formula, system, functional, remark, average C nearest-neighbor distance [Å], C displacement from the substitutional site [Å], mean nearest-neighbour distance at the substitution site in the pristine host [Å]
GaP (F-43m) at 6.25% C occupancy of the Ga site (1.5×10²¹ C atoms per cm³), "ordered array of charge-neutral dopants, undoped r2SCAN cell parameters, dopant point group -43m", r²SCAN, not checked against measurements, 2.035, 0.00, 2.361